When Mn4Co3Ni (space group P4/mmm) is calculated with DFT-r2SCAN, the length of lattice vector a is 2.858 angstrom and the lattice constant c is 11.47 angstrom.
When the (110) surface plane of Y2Ni3 (space group Cmce) (8.8-Å-thick slab) is calculated with DFT-HSE06, the WF is 3.28 eV.
We ran DFT-r2SCAN on the (110) surface plane of ZrTiCoPd (space group P4mm) (8.3-Å-thick slab) and found that its density of electronic states g(E) within roughly 0.2 eV on either side of the Fermi level is 0.829 states/eV per atom.
When ordered Ga0.25Al0.75As (space group P3m1) is calculated with DFT-HSE06, the calculated widest DOS gap near the Fermi level E_F is 1.981 eV and the calculated E_gap (HOMO-LUMO) is 1.981 eV. In experiments on Ga0.25Al0.75As (alloy, F-43m), the band gap is 2.0 eV (300 K, indirect, Schottky barrier photoresponse).
We ran DFT-PBEsol on the (100) surface plane of RhCoP (space group P4/nmm) (14.0-Å-thick slab) and found that its E_surf is 2.32 J/m2.
When the neutral hydrogen interstitial in SrPdP (space group P-6m2) (24-atom supercell, referenced to the pure elements) is calculated with DFT-r2SCAN, the formation enthalpy is 0.20 eV.
We ran r2SCAN+D3(BJ) on AsSb4P (space group Cm) and found that its average nearest-neighbor distance around P (CN = 3) is 2.584 angstrom and its average nearest-neighbor distance around Sb (CN = 3) is 2.749 angstrom.
When zirconium incorporated on the tantalum sublattice (next to 4 Ta and 4 W) in Ta4W3 (space group R-3m) (sublattice concentration 1/16) is calculated with TM, the density of electronic states g(E) within roughly 0.4 eV on either side of the Fermi level is 0.869 states/eV per atom.
When neutral palladium on the zinc site (next to 1 Pd, 9 Zn and 2 Zr) in ZrPdZn11 (space group P-1) (26-atom supercell, referenced to the pure elements) is calculated with PET-OMAD-S (machine-learned potential), the formation enthalpy is -0.65 eV.
We ran DFT-PBEsol on indium incorporated on the aluminum sublattice (5-fold site) in CaPt4Al6 (space group P-6m2) (sublattice concentration 1/18) and found that its density of electronic states g(E) within roughly 0.4 eV on either side of the Fermi level is 0.371 states/eV per atom.
We ran DFT-HSE06 on GeBi2S4 (space group R-3m) and found that its calculated band-gap energy is 1.21 eV.
We ran DFT-PBEsol on a neutral aluminum vacancy (site 4 of 5) in InGaAl5P7 (space group R3m) (periodic cell with 42 atoms) (remark: doubtful) and found that its cell spin magnetic moment is 0.987 μ_B.